DFT results

Ag₂CuAl₂ (No. 139), cell parameters taken from Ag₂CuIn₂; PBEsol; near-Fermi-level density of states (DOS, window half-width ≈ 0.2 eV): 0.367 states/eV per atom
AgTlO₂ (No. 166), +2.4% equibiaxial strain in (11-20); LDA; calculated bandgap energy: 0.00 eV
Cs₃RbK₂P₂ (No. 156); PET-MAD-S 1.6 (machine-learned potential); ΔEf: -0.32 eV atom⁻¹
C₁₄H₁₄Cl₂N₂OZn (No. 2), at 2 GPa; HSE06+D3(BJ) (remark: doubtful); conduction-band effective mass: 5.65 m_0
Cu₉ZnGa₂ (No. 123); PET-OMat-S (machine-learned potential); bulk modulus: 119 GPa
Co₃Ni₃Ge₂Si₄ (No. 6), sheared by +3.38% between the [100] and [010] axes; BEEF-vdW; calculated bandgap energy: 0.00 eV
RbCo₃O₆ (No. 12), +1% equibiaxial strain in (010); PBEsol; longest center-to-vertex distance in the O coordination polyhedron: 1.877 angstrom; lattice strain Δd/d0 of the (010) planes: -0.414 %
W3CrO12 (Cm), +2% biaxial strain in the (001) plane; r2SCAN; strain energy: 2.461 meV per atom; average in-plane normal stress (+ tensile, − compressive): 2.378 GPa
Na₂InGaTe₄ (No. 38); SevenNet-l3i5 (machine-learned potential); total energy with respect to the I-42m-ordered phase: 3.740 meV per atom
C₂H₃P (No. 36), at 3 GPa; vdW-DF3-opt2; lowest Γ-point phonon frequency excluding acoustic modes (imaginary reported as negative): 103.9 cm^-1
CaAg₂ (No. 191); PBEsol+D3(BJ) (remark: doubtful: it relaxed to a cell whose proportions differ from the given one's by over 8%); elastic Debye temperature θD: 234.2 K
MnPd (No. 123), at 3 GPa; HSE06 (remark: not the ground state); calculated bandgap energy: 0.00 eV